First-principles data

formula	case	method	remark	Cu 2p3/2 core-level binding energy relative to EF (calibrated against one experimental peak) [eV]	Cu 2p3/2 core-level shift with respect to the substrate line [eV]	Cu 2p3/2 initial-state shift vs. the substrate line [eV]	Cu 2p3/2 XPS shift due to final-state effects, measured from the substrate's own peak [eV]
pristine copper (111) substrate	surface Cu atom (bonded to 9 Cu, and to Cl and Mo of the adsorbate; 0.2 Å above the adsorbate-free surface's top heavy atom; one of 2 alike) beside the adsorbed product of the step MoO2Cl2 → MoOCl2* + O*, coverage 1.14 per nm²	r2SCAN ΔSCF on r2SCAN+rVV10 geometries	its lab check passed, but had no case like this; not fully relaxed in its magnetic state; the product may have lower forms	932.60	-0.20	-0.32	0.12